Computed values

At the HSE06@PBE level, Na2TaNbO6 (R3) shows a computed bandgap of 4.6 eV.
At the DFT-HSE06 level, KCuH3 (I4/mcm) (+1.2% uniaxial strain along [110]) (remark: doubtful: the step to a band edge, which was taken from another method's bands, may not hold here) shows a computed bandgap of 0.0 eV.
Experiment gives unstrained MgTiO3 (geikielite, R-3) a band gap of 3.7 eV. At the DFT-PBEsol level, geikielite (MgTiO3) (R-3) (+2% biaxial strain in the (0001) plane) shows a computed bandgap of 3.5 eV.
According to DFT-r2SCAN, SnSi4C (P3m1) (+1.6% biaxial strain in the (0001) plane) has a computed bandgap of 0.0 eV.
According to DFT (LDA), GaAl2B3P6 (P3m1) has a computed bandgap of 0.3 eV.
At the optB88-vdW level, δ′-Ti2N (I41/amd) (+1.5% biaxial strain in the (001) plane) shows a computed bandgap of 0.0 eV.
According to B3LYP, Sb2SSeTe (R3m) (+1.5% biaxial strain in the (0001) plane, other dimensions held) (remark: doubtful: the step to a band edge, which was taken from another method's bands, may not hold here) has a computed bandgap of 1.1 eV.
According to DFT-r2SCAN, Mg2OsH6 (Fm-3m) (+2% biaxial strain in the (111) plane) has a computed bandgap of 3.7 eV.
At the HSE06@PBE level, SnSi7C8 (P3m1) (+1.6% biaxial strain in the (0001) plane) shows a computed bandgap of 2.0 eV.
According to DFT-PBE, TiSiO4 (C2221) (on the lattice of GeSiO4) has a computed bandgap of 4.2 eV.
At the PBEsol+U level, Ti2N2ClBr (Pmm2) shows a computed bandgap of 0.9 eV.
At the DFT-PBE level, alpha-Ga4GeO8 (C2/m) (at 12 GPa) shows a computed bandgap of 2.7 eV.
Experiment gives Sn (α, Fd-3m) at ambient pressure a band gap of 0.0 eV (300 K). At the r2SCAN+rVV10 level, α-Sn (Fd-3m) (at 1.5 GPa) shows a computed bandgap of 0.0 eV.
In the lab, unstrained AgBr (phase not stated) shows a band gap of 2.68 eV (indirect, T up to about 10 K). At the PBE+rVV10L level, AgBr (Fm-3m) (on the lattice of AgCl) shows a computed bandgap of 0.6 eV.
According to HSE03, Na2SiO3 (Cmc21) has a computed bandgap of 5.3 eV.
At the GFN1-xTB (tight binding) level, NbMo2S3Se3 (P3m1) (+0.75% biaxial strain in the (0001) plane) (remark: doubtful: it relaxed to a cell whose proportions differ from the given one's by over 8%) shows a computed bandgap of 0.0 eV.